At the r2SCAN level, the (101) surface plane of Ru₂Al₃ (I4/mmm) (film 9.0 angstroms in thickness) shows a surface energy of 2.72 J/m². At the LDA level, the (101̄0) surface plane of Ti₂Si (P6̄2m) (film 11.8 angstroms in thickness) (remark: doubtful: it includes the strain energy of another functional's geometry) shows a surface energy of 2.65 J/m². At the HSEsol level, the (110) surface of Ba4AuAg2 (C2/m) (13.8 Å film) (remark: doubtful: it includes the strain energy of another functional's geometry) shows a surface energy of 0.51 J/m². According to r2SCAN, the (110) surface plane of Ca₅RhPd₄ (P4/mmm) (film 9.9 angstroms in thickness) has a surface energy of 0.88 J/m².